formula	space group	system	theory	remark	result
ThCdNAs	R-3m	S substituting for N, 1 in 8	DFT (r2SCAN)	-	lattice parameter a 4.244 Å; c lattice constant 33.09 Å; average distance from the impurity site to the 4 nearest atoms 2.733 Å; volume change per atom 2.781 %
Ca$_{2}$LaTaN$_{4}$	Pmn2$_{1}$	-	hybrid DFT (HSE06)	-	lattice parameter a 7.682 Å; lattice parameter b 6.747 Å; c lattice constant 5.421 Å
BaSr$_{2}$Te$_{3}$	C2/c	-	DFT (r2SCAN)	doubtful	electron band mass 0.37 m₀
Pd$_{6}$NiAl$_{2}$	Fmmm	(001) surface plane, thickness t = 12.0 Å	DFT (PBEsol)	-	N(E) within ~0.2 eV of E$_{F}$ 0.656 states/eV per atom
NbMo6	R-3	neutral Nb vacancy, 35-atom cell	DFT (r2SCAN)	-	average outward movement of the atoms coordinating the defect site -0.037 Å; displacement d$_{max}$ of the most displaced host atom 0.108 Å
Sn$_{2}$F$_{3}$Cl	P2$_{1}$3	neutral missing Cl atom, 24-atom simulation cell	RS-DDH	-	calculated largest gap near E$_{F}$ 3.343 eV; calculated HOMO-LUMO gap 1.097 eV; total magnetization of the cell 0.999 Bohr magnetons; maximum local spin moment 0.067 Bohr magnetons
LaSnSe	I4/mmm	(100) surface plane, thickness t = 8.4 Å	DFT (r2SCAN)	-	γ$_{surf}$ 0.83 J m⁻²
Cd$_{2}$HgZnTe$_{4}$	P-42m	In atom occupying a Hg lattice site, 1 out of 4	DFT (r2SCAN)	-	lattice parameter a 6.483 Å; c lattice constant 6.456 Å; average distance from the impurity site to the 4 nearest atoms 2.905 Å; volume change per atom 1.192 %